Computed values

formula & symmetry & system & method & remark & result \\
\hline
CaClSTl & - & nanosheet & HSE12s & - & calculated minimum direct energy gap 3.920 eV \\
ordered TiPdSi0.5Ge0.5 & #11 & periodic 2/2 multilayer & DFT (PBEsol) & - & ΔHf -0.86 eV/atom \\
AuLaNi2Y & #38 & periodic 3/3 multilayer & DFT (PBEsol) & - & V/N 19.5 Å^3/atom \\
InPdPtY & #186 & - & MACE-MPA-0 (machine-learned potential) & - & V/N 20.8 Å^3/atom \\
BeCa2H2MgSb2 & #156 & periodic 2/2 multilayer & DFT (PBEsol) & - & V/N 19.1 Å^3/atom \\
C2CrHfN2Ti2 & #8 & periodic 2/2 multilayer & MS-B86bl & - & electronic density of states near the Fermi level (within about 0.4 eV) 0.219 states/eV per atom; spin polarisation near the Fermi level -25.91 %; highest spin moment of any atom 2.305 Bohr magnetons \\
AgCuNb10 & #65 & periodic 1/1 multilayer & r2SCAN meta-GGA & - & mean bond length at the Ag site for 14-fold coordination 3.029 Å \\
GeSiWZr2 & #10 & periodic 4/4 multilayer & PET-MAD-S 1.6 (machine-learned potential) & - & bulk modulus B0 151 GPa \\
Ag2SiTeSe2 & Cmc21 & - & DFT (PBEsol) & doubtful & directional harmonic mean hole mass ⟨1/mh*⟩⁻¹ 0.526 mₑ \\
CoPdSi2 & #11 & periodic 1/1 multilayer & MACE-MPA-0 (machine-learned potential) & - & V/N 13.1 Å^3/atom \\
C3N6ScY & #8 & periodic 1/1 multilayer & PET-OMAD-S (machine-learned potential) & - & isotropic shear modulus μ (Hill approximation) 46.49 GPa; Hill Young's modulus EH 122.3 GPa; maximum phonon frequency at Γ (simulation cell) 2108 cm-1; Poisson's ratio (Hill) 0.315; longitudinal sound speed in the polycrystalline material 7.226 km s⁻¹; shear sound speed (polycrystalline) 3.755 km s⁻¹ \\
BiCo2In2Ni2Sb & #6 & periodic 1/1 multilayer & rMGGAC & - & electronic density of states near the Fermi level (within about 0.4 eV) 0.650 states/eV per atom \\
AgIn4LiSn2Sr2 & #39 & periodic 2/2 multilayer & r2SCAN meta-GGA & - & electronic density of states near the Fermi level (within about 0.4 eV) 0.220 states/eV per atom \\
N2ScY & #123 & periodic 1/1 multilayer & r2SCAN meta-GGA & - & elastic-constant Debye temperature TD 735.4 K \\
Cr4AsP & P4/mmm & 1 + 1 superlattice & r2SCAN meta-GGA & not the ground state; doubtful & V/N 15.7 Å^3/atom \\
LiCuGeSe3 & P1 & 2 + 2 superlattice & DFT (PBEsol) & - & density 4.752 g/cm3; avg. NN distance rNN 2.387 Å; lattice parameter along the a axis 6.804 Å; unit-cell edge length b 6.882 Å; c-axis length 13.32 Å; mean bond length at the Cu site for 4-fold coordination 2.398 Å \\
ZrSnPt2S2Se6 & Pm & 1 + 1 superlattice & rev-vdW-DF2 & - & directional harmonic mean hole mass ⟨1/mh*⟩⁻¹ 0.427 mₑ \\
Ag4ScSn & #216 & - & rMS-RPBEl & doubtful: it includes the strain energy of another functional's geometry & ΔHf -0.15 eV/atom \\
Cu2GeZn2 & #164 & - & RPA@r2SCAN & - & ΔHf 0.00 eV/atom \\
Hg2BiSbAs2 & Pm & 1 + 1 superlattice & DFT (PBEsol) & - & density 9.121 g/cm3; avg. NN distance rNN 2.828 Å; lattice parameter along the a axis 6.359 Å; unit-cell edge length b 3.956 Å; c-axis length 6.854 Å; conventional unit cell angle β 111.4 degrees \\
indium(I) chloride & #225 & - & AFQMC & - & bulk modulus B0 26 GPa \\
ordered Y2CSe0.5S0.5 & #160 & periodic 1/1 multilayer & DFT (PBEsol) & doubtful: the gap is so narrow that the bands may be inverted & electron band mass 0.16 mₑ \\
Au3GaSe2Te2 & #42 & periodic 1/1 multilayer & HSE06 hybrid DFT & - & electronic density of states near the Fermi level (within about 0.4 eV) 0.400 states/eV per atom \\
MoSe2Te2Ti & #156 & - & DFT-LDA & - & electronic density of states near the Fermi level (within about 0.4 eV) 0.503 states/eV per atom \\
AgCoCu4 & #12 & periodic 2/2 multilayer & MACE-MPA-0 (machine-learned potential) & - & V/N 13.0 Å^3/atom \\
BaOSrTe & #28 & periodic 2/2 multilayer & DFT (PBEsol) & - & electron band mass 0.36 mₑ \\
CoGe2Pd & #14 & periodic 2/2 multilayer & DFT (PBEsol) & - & V/N 14.2 Å^3/atom \\
TaNbN2 & Pmma & 3 + 3 superlattice & PET-OMat-S (machine-learned potential) & - & ΔHf -1.09 eV/atom \\
germanium carbide & #65 & - & DFT (PBEsol) & doubtful: the gap is so narrow that the bands may be inverted & directional harmonic mean hole mass ⟨1/mh*⟩⁻¹ 0.070 mₑ \\
ordered Zr0.5Ti0.5MnCoGa & #115 & periodic 1/1 multilayer & MACE-MPA-0 (machine-learned potential) & - & ΔHf -0.32 eV/atom \\
BiMnNi6 & #166 & periodic 2/2 multilayer & HSE06 hybrid DFT & doubtful: it includes the strain energy of another functional's geometry & ΔHf -0.09 eV/atom \\
HgCu2SbS4 & I-42m & - & r2SCAN meta-GGA & - & V/N 22.0 Å^3/atom \\